Simulation summary

1. rhombohedral Ti4ZrN5 (R-3m): r2SCAN V/N 10.0 Å³/atom
2. tetragonal MoNbC (P4/nmm): r2SCAN V/N 13.0 Å³/atom
3. tetragonal CaKSb (P4/nmm): r²SCAN+rVV10 V/N 38.4 Å³/atom
4. rhombohedral CdMgSr2As2Se (R3m): r2SCAN V/N 27.0 Å³/atom
5. cubic SnGa6ZnAs8 (F-43m): r²SCAN+rVV10 V/N 23.1 Å³/atom
6. monoclinic Ta2Ba4K3Cs3O12 (C2/m): r²SCAN+rVV10 V/N 18.8 Å³/atom
7. triclinic WAgO4 (P-1): r2SCAN V/N 12.8 Å³/atom
8. cubic Lu2Sn2O7 (lutetium stannate) (Fd-3m): HSE06 V/N 12.4 Å³/atom
9. orthorhombic ZnCuPdFeBa2As4 (Pccm): r2SCAN V/N 21.9 Å³/atom
10. Pr3RhTe4 (P32): r²SCAN+rVV10 V/N 28.6 Å³/atom
11. NH4Tl3Ge4Cl12 (P1): r²SCAN+rVV10 V/N 24.0 Å³/atom
12. Ga5Al4SbAs8 (Imm2): HSE06 V/N 23.6 Å³/atom
13. orthorhombic W3HfScC5 (Pmn2_1): r2SCAN V/N 11.0 Å³/atom
14. NaMnW2O8 (P-1): r2SCAN V/N 14.0 Å³/atom
15. ScGa3N4 (Cm): r2SCAN V/N 12.1 Å³/atom
16. triclinic HgBiF8 (P-1): HSE06+D3 V/N 16.7 Å³/atom
17. monoclinic TaGaCs2Se4S (C2): r²SCAN+rVV10 V/N 31.3 Å³/atom
18. V3W11Mo2SnAs (I4mm): r2SCAN V/N 16.0 Å³/atom
19. orthorhombic ScSbS3 (Pnma): r2SCAN V/N 23.7 Å³/atom
20. orthorhombic Mo2P (dimolybdenum phosphide) (Pnma): r2SCAN V/N 14.8 Å³/atom
21. rhombohedral Hf3Mg4N7 (R3): r2SCAN V/N 11.1 Å³/atom
22. monoclinic Pt4Mn (C2/m): r2SCAN V/N 15.1 Å³/atom
23. tetragonal Al3IrOs (I4mm): r2SCAN V/N 13.7 Å³/atom
24. triclinic RuZn6Hg10LiO18 (P1): r2SCAN V/N 14.8 Å³/atom